At the r²SCAN level, Lu3Pd2PtP3 (lutetium palladium platinum phosphide) in Amm2 shows a density of 11.09 g/cm³, an energy above competing phases of 40 meV/atom, a cohesive energy of 5.44 eV/atom and a states at Fermi level of 0.10 per eV per atom. According to r²SCAN, CoZr4S8 (cobalt zirconium sulfide) in Pm has a density of 4.08 g/cm³, an energy above competing phases of 19 meV/atom and a cohesive energy of 5.57 eV/atom. According to r2SCAN+rVV10, Sc(OH)2Br in P21/c has a density of 2.98 g/cm³, an energy above competing phases of 55 meV/atom and a cohesive energy of 4.72 eV/atom. At the r2SCAN+U level, Mg3NiO4 (magnesium nickel oxide) in Pm-3m shows a density of 4.38 g/cm³ and an energy above competing phases of -5 meV/atom. At the r²SCAN level, NaCu(CN)2 in C2/m shows a density of 2.37 g/cm³ and a cohesive energy of 5.02 eV/atom. At the r²SCAN level, LuW intermetallic in Fd-3m shows a density of 15.13 g/cm³, an energy above competing phases of 498 meV/atom, a cohesive energy of 5.65 eV/atom and a states at Fermi level of 1.62 per eV per atom. At the r²SCAN level, LiCo2FeS4 (lithium cobalt iron sulfide) in Pc shows a density of 3.41 g/cm³, an energy above competing phases of 18 meV/atom and a cohesive energy of 4.15 eV/atom. At the PBE level, TeO3 in Fddd shows a density of 4.90 g/cm³, an energy above competing phases of 11 meV/atom and a cohesive energy of 3.71 eV/atom. In experiments on TeO3 (R-3c), the density is 5.08 g/cm³ (288 to 298 K). According to r2SCAN+rVV10, Cs3As (cesium arsenide) in P63cm has a density of 4.33 g/cm³, an energy above competing phases of -63 meV/atom and a cohesive energy of 1.81 eV/atom. According to PBE+U, CsBiFe2O5 (cesium bismuth iron oxide) in P2/c has a density of 6.05 g/cm³. According to r²SCAN, Pb2O3 (lead oxide) in P6322 has a density of 8.48 g/cm³, an energy above competing phases of 31 meV/atom and a cohesive energy of 3.91 eV/atom. When Pb2O3 (P21/c) is measured, the density is 10.05 g/cm³ (298 K). At the r²SCAN level, TlCrS2 (thallium chromium sulfide) in R3m shows a density of 6.42 g/cm³ and a cohesive energy of 3.71 eV/atom.